{"formula": "reaction TiCpCl3* → Ti(cyclo[CCHCHCHCH])Cl3* + H* on Si-terminated C54-TiSi2(111)", "xc": "optB88-vdW//rev-vdW-DF2", "remark": "this method puts whole depositions too far uphill", "ΔE of reaction with adsorbates at infinite separation [eV]": -0.14}
{"formula": "*CH2OH → *CHOH + *H over Ru(10-15)", "xc": "RPBE//rev-vdW-DF2", "remark": "not checked against measurements", "ΔE of reaction with adsorbates at infinite separation [eV]": -0.17}
{"formula": "surface reaction CH3C* + O* ⟶ CH2C* + OH* on the Ir(211) slab", "xc": "r2SCAN+rVV10//rev-vdW-DF2", "remark": "not checked against measurements", "ΔE of reaction with adsorbates at infinite separation [eV]": 0.03}
{"formula": "F atom transfer from adsorbed SiHF2 to the Si-terminated NbSi2(10-12) surface, leaving SiHF*", "xc": "RPBE//rev-vdW-DF2", "remark": "not checked against measurements; the surface itself rearranges", "ΔE of reaction with adsorbates at infinite separation [eV]": 0.04}
{"formula": "a-Al2O3 (7.2 OH/nm²)", "case": "reaction MoCl5 → MoCl4* + Cl* at a full inhibitor layer of butanoic acid (bound by nPrCOOH + OH* → C4H7O2* + H2O; 4.5 per nm²), less one molecule per cell,, 1.11 nm² periodic slab model", "xc": "rev-vdW-DF2//r2SCAN+rVV10", "remark": "not checked against measurements; one patch of a glass that a learned potential made; the reference layer relaxed to a lower form; the slab has a lower form", "E(adsorbed products) − E(separated reactants) [eV]": -0.09}
{"formula": "the reaction SiClI3* → SiI3* + Cl* on Si-terminated PtSi(011) (axes b < a < c)", "xc": "optB88-vdW//rev-vdW-DF2", "remark": "not checked against measurements; a pose with a barely broken bond is lower", "ΔE of reaction with adsorbates at infinite separation [eV]": -1.53}
{"formula": "fluorosilicate glass (SiOF) with 7% F (modelled as Si36F8O68)", "case": "reaction Si-F + HF → Si-F + HF of one molecule with one Si-F bond, at one 1.59 Å bond picked for a low product, with the attacked Si bonded to 1 F and 3 O, and the leaving F to 1 Si", "xc": "r2SCAN on r2SCAN+rVV10 geometries", "remark": "the same calculation in r2SCAN+rVV10 missed its lab check on reaction energies; the glass is a bond-switching model; an exchange, so it measures only a rearrangement of the glass", "final-state energy relative to the free reactant molecule and pristine glass (by-product in the gas phase, negative if exoergic) [eV]": 0.00}
{"formula": "the reaction N2* → 2 N* on Al/Sc-terminated Al3Sc(111)", "xc": "RPBE//rev-vdW-DF2", "remark": "not checked against measurements", "ΔE of reaction with adsorbates at infinite separation [eV]": -1.86}
{"formula": "the reaction CH2CCH* + O* → CH2CC* + OH* on Cu(111)", "xc": "optB88-vdW//rev-vdW-DF2", "remark": "not checked against measurements", "ΔE of reaction with adsorbates at infinite separation [eV]": -0.19}
{"formula": "H atom transfer from adsorbed CH3C(CH)CH2 to the Al-terminated RuAl(100) surface, leaving CH3C(C)CH2*", "xc": "r2SCAN+rVV10//rev-vdW-DF2", "remark": "not checked against measurements", "ΔE of reaction with adsorbates at infinite separation [eV]": 0.59}
{"formula": "amorphous SiO2 (4.1 OH/nm²) after the reaction O-H* + Ru(PhEt)(Et-chd) → O-Ru(PhEt)(Et-chd·H)*", "case": "reaction Ru(PhEt)(Et-chd·H)* + H2 → RuH(PhEt)* + Et-chd·H2, 1.45 nm² periodic slab model", "xc": "ωB97M-V//r2SCAN+rVV10", "remark": "not checked against measurements; one patch of a glass that a learned potential made; the precursor's own reaction is doubtful; the slab has a lower form", "E(adsorbed products) − E(separated reactants) [eV]": -0.66, "overall reaction energy, separated reactants to separated products [eV]": 0.16, "gaseous product desorption energy [eV]": 0.82}
{"formula": "the reaction Al(C2H5)2Cl* → Al(C2H5)2* + Cl* on Al/Co-terminated CoAl(110)", "xc": "optB88-vdW//rev-vdW-DF2", "remark": "this method puts whole depositions too far uphill", "ΔE of reaction with adsorbates at infinite separation [eV]": -0.19}
{"formula": "BPSG (Si28B6P4O75 model, Si:B:P = 14:3:2)", "case": "reaction Si-O + NH3 → Si-NH2 + H-O of one molecule with one Si-O bond, breaking one 1.65 Å bond picked to give a low-energy product, where the target Si has 4 bonds to O and the outgoing O has 1 to P and 1 to Si, meeting at 137°", "xc": "r2SCAN+rVV10", "remark": "this method missed its lab check on reaction energies; the glass is a bond-switching model", "overall reaction energy from the free gas molecule and guest-free glass to the product (negative if downhill) [eV]": -0.25}
{"formula": "dissociation of SiIN(CH3)2* into SiN(CH3)2* and I* on Si-terminated hexagonal MoSi2(10-11)", "xc": "rev-vdW-DF2", "remark": "not checked against measurements; the surface itself rearranges", "ΔE of reaction with adsorbates at infinite separation [eV]": -0.42}
{"formula": "clean (110) surface of molybdenum", "case": "reaction C5H9O* → C4H9* + CO* at a full inhibitor layer of pivalic acid (bound by tBuCOOH → C5H9O* + O* + ½ H2; 2.6 per nm²), 1.54 nm² periodic slab model", "xc": "RPBE//r2SCAN+rVV10", "remark": "r2SCAN+rVV10 missed its lab check on layers' densities and losses; the products may lie far above their lowest places", "ΔE_rxn to the adsorbed products [eV]": 1.82}
{"formula": "*CH3C(O)CHC(CH2)O → *CH2C(O)CHC(CH2)O + *H over Rh(111)", "xc": "r2SCAN+rVV10//rev-vdW-DF2", "remark": "not checked against measurements; the slab's lower magnetic state isn't used", "ΔE of reaction with adsorbates at infinite separation [eV]": -0.52}